First-principles data

We ran ωB97M-V//PBE0-D3(BJ) on the gas-phase reaction [InH2(NMe2)]2 → 2 InH2(NMe2) (remark: not checked against measurements) and found that its dissociation enthalpy at 298 K is 202.1 kJ/mol, its Gibbs energy change on reaction at 298 K and 1 bar is 144 kJ/mol, its Gibbs energy change on reaction at 500 K and 1 bar is 103 kJ/mol and its Gibbs energy change on reaction at 700 K and 1 bar is 64 kJ/mol.
When the gas-phase reaction [Y(NH2)3]2 → 2 Y(NH2)3 is calculated with ωB97M-V//PBE0-D3(BJ) (remark: not checked against measurements), the dissociation enthalpy at 298 K is 273.2 kJ/mol, the Gibbs energy change on reaction at 298 K and 1 bar is 212 kJ/mol, the Gibbs energy change on reaction at 500 K and 1 bar is 169 kJ/mol and the Gibbs energy change on reaction at 700 K and 1 bar is 127 kJ/mol.
When the gas-phase reaction [Mo(OMe)5]2 → 2 Mo(OMe)5 is calculated with ωB97M(2)//PBE0-D3(BJ) (remark: not checked against measurements; a ground state's spin is unsure), the dissociation enthalpy at 298 K is 143.7 kJ/mol.
We ran ωB97M(2)//PBE0-D3(BJ) on the gas-phase reaction [Sr(NEtMe)2]2 → 2 Sr(NEtMe)2 (remark: not checked against measurements) and found that its dissociation enthalpy at 298 K is 250.8 kJ/mol.
When the gas-phase reaction [ZnMe(vinyl)]2 → 2 ZnMe(vinyl) is calculated with PBE0-D3(BJ) (remark: not checked against measurements; the dimer is a loose pair), the dissociation enthalpy at 298 K is 32.3 kJ/mol and the reaction entropy at 298 K and 1 bar is 164 J/(mol K).
When the gas-phase reaction [VI4]2 → 2 VI4 is calculated with ωB97M-V//PBE0-D3(BJ) (remark: not checked against measurements; a ground state's spin is unsure; the dimer is a loose pair), the dissociation enthalpy at 298 K is 21.3 kJ/mol, the Gibbs energy change on reaction at 298 K and 1 bar is -33 kJ/mol, the Gibbs energy change on reaction at 500 K and 1 bar is -74 kJ/mol and the Gibbs energy change on reaction at 700 K and 1 bar is -117 kJ/mol.
When the gas-phase reaction [V(NHMe)4]2 → 2 V(NHMe)4 is calculated with ωB97M(2)//PBE0-D3(BJ) (remark: not checked against measurements; a ground state's spin is unsure), the dissociation enthalpy at 298 K is 93.7 kJ/mol.
We ran r²SCAN-D4//PBE0-D3(BJ) on the gas-phase reaction [InEtCl2]2 → 2 InEtCl2 and found that its dissociation enthalpy at 298 K is 138.7 kJ/mol.
When the gas-phase reaction [InMe2(OAc)]2 → 2 InMe2(OAc) is calculated with r²SCAN-D4//PBE0-D3(BJ) (remark: not checked against measurements), the dissociation enthalpy at 298 K is 87.1 kJ/mol.
When the gas-phase reaction [CuEt]2 → 2 CuEt is calculated with ωB97M-V//PBE0-D3(BJ) (remark: not checked against measurements; unsure, as CCSD(T) disagrees; the dimer is a loose pair), the dissociation enthalpy at 298 K is 110.6 kJ/mol, the Gibbs energy change on reaction at 298 K and 1 bar is 57 kJ/mol, the Gibbs energy change on reaction at 500 K and 1 bar is 20 kJ/mol and the Gibbs energy change on reaction at 700 K and 1 bar is -17 kJ/mol.
We ran ωB97M-V//PBE0-D3(BJ) on the gas-phase reaction [Sn(NEt2)2]2 → 2 Sn(NEt2)2 (remark: not checked against measurements) and found that its dissociation enthalpy at 298 K is 137.8 kJ/mol, its Gibbs energy change on reaction at 298 K and 1 bar is 69 kJ/mol, its Gibbs energy change on reaction at 500 K and 1 bar is 23 kJ/mol and its Gibbs energy change on reaction at 700 K and 1 bar is -21 kJ/mol.
We ran r²SCAN-D4//PBE0-D3(BJ) on the gas-phase reaction [MoEt4]2 → 2 MoEt4 (remark: not checked against measurements; a ground state's spin is unsure; the dimer is a loose pair) and found that its dissociation enthalpy at 298 K is 16.5 kJ/mol.
We ran ωB97M(2)//PBE0-D3(BJ) on the gas-phase reaction [TaBr5]2 → 2 TaBr5 (remark: not checked against measurements) and found that its dissociation enthalpy at 298 K is 74.5 kJ/mol.
When the gas-phase reaction [BHCl2]2 → 2 BHCl2 is calculated with CCSD(T)//PBE0-D3(BJ) (remark: not checked against measurements), the dissociation enthalpy at 298 K is 4.7 kJ/mol.
We ran ωB97M(2)//PBE0-D3(BJ) on the gas-phase reaction [Ga(NMe2)3]2 → 2 Ga(NMe2)3 (remark: not checked against measurements) and found that its dissociation enthalpy at 298 K is 164.5 kJ/mol.
We ran PBE0-D3(BJ) on the gas-phase reaction [Pb(OtBu)2]2 → 2 Pb(OtBu)2 (remark: not checked against measurements) and found that its dissociation enthalpy at 298 K is 170.1 kJ/mol and its reaction entropy at 298 K and 1 bar is 214 J/(mol K).
When the gas-phase reaction [SrEt2]2 → 2 SrEt2 is calculated with r²SCAN-D4//PBE0-D3(BJ) (remark: not checked against measurements), the dissociation enthalpy at 298 K is 229.3 kJ/mol.
When the gas-phase reaction [Mg(OH)2]2 → 2 Mg(OH)2 is calculated with CCSD(T)//PBE0-D3(BJ) (remark: not checked against measurements), the dissociation enthalpy at 298 K is 291.8 kJ/mol.
When the gas-phase reaction Ru3F15 → 3 RuF5 is calculated with r²SCAN+rVV10//PBE0-D3(BJ) (remark: not checked against measurements; a ground state's spin is unsure), the enthalpy of dissociation at 298 K is 340.6 kJ/mol.
When the gas-phase reaction [BaI2]2 → 2 BaI2 is calculated with ωB97M(2)//PBE0-D3(BJ) (remark: not checked against measurements), the dissociation enthalpy at 298 K is 221.8 kJ/mol.
When the gas-phase reaction [In(NMe2)]2 → 2 In(NMe2) is calculated with PBE0-D3(BJ) (remark: not checked against measurements), the dissociation enthalpy at 298 K is 109.1 kJ/mol and the reaction entropy at 298 K and 1 bar is 170 J/(mol K).
When the gas-phase reaction [Ge(OtBu)2]2 → 2 Ge(OtBu)2 is calculated with ωB97M-V//PBE0-D3(BJ) (remark: not checked against measurements), the dissociation enthalpy at 298 K is 108.4 kJ/mol, the Gibbs energy change on reaction at 298 K and 1 bar is 42 kJ/mol, the Gibbs energy change on reaction at 500 K and 1 bar is -4 kJ/mol and the Gibbs energy change on reaction at 700 K and 1 bar is -49 kJ/mol.
When the gas-phase reaction [Mo(OEt)5]2 → 2 Mo(OEt)5 is calculated with ωB97M(2)//PBE0-D3(BJ) (remark: not checked against measurements; a ground state's spin is unsure), the dissociation enthalpy at 298 K is 143.9 kJ/mol.
When the gas-phase reaction [GeCl2]2 → 2 GeCl2 is calculated with ωB97M-V//PBE0-D3(BJ) (remark: not checked against measurements), the dissociation enthalpy at 298 K is 71.5 kJ/mol, the Gibbs energy change on reaction at 298 K and 1 bar is 23 kJ/mol, the Gibbs energy change on reaction at 500 K and 1 bar is -12 kJ/mol and the Gibbs energy change on reaction at 700 K and 1 bar is -46 kJ/mol.
When the gas-phase reaction [SiMe2]2 → 2 SiMe2 is calculated with PBE0-D3(BJ) (remark: not checked against measurements), the dissociation enthalpy at 298 K is 249.4 kJ/mol and the reaction entropy at 298 K and 1 bar is 186 J/(mol K).
We ran ωB97M(2)//PBE0-D3(BJ) on the gas-phase reaction [Zn(Me-amd)2]2 → 2 Zn(Me-amd)2 (Me-amd: N,N'-dimethylacetamidinato) (remark: not checked against measurements) and found that its dissociation enthalpy at 298 K is 141.1 kJ/mol.
When the gas-phase reaction Ru2F10 → 2 RuF5 is calculated with optB88-vdW//PBE0-D3(BJ) (remark: not checked against measurements; a ground state's spin is unsure), the enthalpy of dissociation at 298 K is 178.1 kJ/mol.
We ran ωB97M(2)//PBE0-D3(BJ) on the gas-phase reaction [ZnCl(OAc)]2 → 2 ZnCl(OAc) (remark: not checked against measurements) and found that its dissociation enthalpy at 298 K is 113.2 kJ/mol.
We ran ωB97M(2)//PBE0-D3(BJ) on the gas-phase reaction [Zr(OH)4]2 → 2 Zr(OH)4 (remark: not checked against measurements) and found that its dissociation enthalpy at 298 K is 141.5 kJ/mol.
We ran ωB97M(2)//PBE0-D3(BJ) on the gas-phase reaction [GaMe2(OiPr)]2 → 2 GaMe2(OiPr) (remark: not checked against measurements) and found that its dissociation enthalpy at 298 K is 193.5 kJ/mol.
We ran r²SCAN-D4//PBE0-D3(BJ) on the gas-phase reaction [Al(OH)3]2 → 2 Al(OH)3 (remark: not checked against measurements) and found that its dissociation enthalpy at 298 K is 245.2 kJ/mol.
We ran PBE0-D3(BJ) on the gas-phase reaction [Al(SiMe3)3]2 → 2 Al(SiMe3)3 (remark: not checked against measurements) and found that its dissociation enthalpy at 298 K is 150.4 kJ/mol and its reaction entropy at 298 K and 1 bar is 310 J/(mol K).